DFT results

r2SCAN+rVV10 gives a neutral Ge antisite on the Ni site (Ge_Ni) (next to 2 Ge, 4 Ni and 4 Si) in Ni3GeSi2 (P21/m, No. 11) (24 atoms per supercell) a DOS within ~0.4 eV of EF of 0.344 states/eV per atom. OFR2 predicts that HfZr3CN3 (P4mm, No. 99) has a DOS within ~0.4 eV of EF of 0.297 states/eV per atom. LDA (VWN) gives ScRhPt2 (P4/mmm) a DOS within ~0.4 eV of EF of 0.806 states/eV per atom. hybrid DFT (HSE06) predicts that a neutral Te vacancy (next to 1 Ga and 5 In) in In5Ga3Te8 (I4/mmm) (32-atom cell) has a DOS within ~0.4 eV of EF of 0.358 states/eV per atom. TM predicts that Rb on the Ba site (Rb_Ba) in BaLaZn2Si2 (P-3m1, No. 164) (11.1% Rb substitution) has a DOS within ~0.4 eV of EF of 0.480 states/eV per atom. DFT (PBEsol) predicts that Pb on the Al site (Pb_Al) in Hf2Ni4ZnAl (P-3m1, No. 164) (sublattice concentration 1/4) has a DOS within ~0.4 eV of EF of 0.604 states/eV per atom. rMGGAC predicts that MnSn2SbO8 (Cmmm, No. 65) has a DOS within ~0.4 eV of EF of 0.064 states/eV per atom, a spin polarization near EF of 100 % and a largest local magnetic moment (spin contribution) of 3.763 μB. DFT (PBEsol) predicts that BaCu3S3 (Pm-3n, No. 223) has a DOS within ~0.4 eV of EF of 0.312 states/eV per atom. DFT (PBEsol) predicts that a neutral C interstitial defect (C_i) in Hf4SiN3 (P63/mmc, No. 194) (48 atoms per supercell) has a DOS within ~0.4 eV of EF of 0.307 states/eV per atom. r2SCAN+SOC gives Pb on the vanadium site (Pb_V) in VCo3 (Pm-3m, No. 221) (sublattice concentration 1/8) a DOS within ~0.4 eV of EF of 0.906 states/eV per atom. DFT (r2SCAN) predicts that Zr2Sc16As6P9S3 (P-1, No. 2) (mid pair) has a DOS within ~0.4 eV of EF of 0.245 states/eV per atom and a binding energy Eb of the defect pair (negative for attraction) of -0.021 eV. HISS predicts that Cu on the Co site (Cu_Co) in Mn2CoAl2B2 (Cmmm, No. 65) (sublattice concentration 1/5) has a DOS within ~0.4 eV of EF of 0.184 states/eV per atom, a spin polarization near EF of -21.44 %, a total spin magnetic moment of the cell of 13.18 μB and a largest local magnetic moment (spin contribution) of 1.232 μB. DFT (r2SCAN) gives Sb substituting for Bi in Pt9In2Bi (P4/mmm) (1 in 4) a DOS within ~0.4 eV of EF of 0.476 states/eV per atom. hybrid DFT (HSE06) predicts that a neutral Hf antisite on the Zr site (Hf_Zr) (next to 6 Bi, 2 Hf and 2 Zr) in HfZr3Bi4 (Pmmn, No. 59) (32 atoms per supercell) has a DOS within ~0.4 eV of EF of 0.480 states/eV per atom. DFT-LDA predicts that 1T-VS2 has a DOS within ~0.4 eV of EF of 0.646 states/eV per atom, a spin polarization near EF of 4.91 % and a largest local magnetic moment (spin contribution) of 0.481 μB. r2SCAN+D3(BJ) gives a neutral vacancy on the In sublattice (V_In) in In2TeSe (R-3m, No. 166) (28 atoms per supercell) a DOS within ~0.4 eV of EF of 0.395 states/eV per atom. SOGGA11 gives a neutral Hf-on-Cu antisite (12-fold site) in Hf3Cu4Si2 (P-62m) (27-atom cell) a DOS within ~0.4 eV of EF of 0.446 states/eV per atom. r2SCAN+SOC gives a neutral Ga interstitial (Ga_i) in Ba2GaSi3 (Fmmm, No. 69) (24 atoms per supercell) a DOS within ~0.4 eV of EF of 0.489 states/eV per atom. DFT (r2SCAN) gives A15 V3Ir a DOS within ~0.4 eV of EF of 0.726 states/eV per atom. DFT (r2SCAN) predicts that Sc3PdO (Cmcm, No. 63) has a DOS within ~0.4 eV of EF of 0.750 states/eV per atom. DFT (r2SCAN) gives a neutral Fe antisite on the Ge site (Fe_Ge) (next to 6 Fe) in Fe5CoGe6 (P2/m, No. 10) (24 atoms per supercell) a DOS within ~0.4 eV of EF of 0.617 states/eV per atom, a spin polarization near EF of -21.90 %, a total spin magnetic moment of the cell of 27.55 μB and a largest local magnetic moment (spin contribution) of 3.155 μB. HSE03 predicts that Y substituting for Sc in ScZr4N4 (I4/m) (1 in 4) has a DOS within ~0.4 eV of EF of 0.307 states/eV per atom. vdW-DF-cx gives Ti6In2N (P4/mmm) a DOS within ~0.4 eV of EF of 1.184 states/eV per atom. MGGAC gives 2H Cu3Al martensite a DOS within ~0.4 eV of EF of 0.301 states/eV per atom.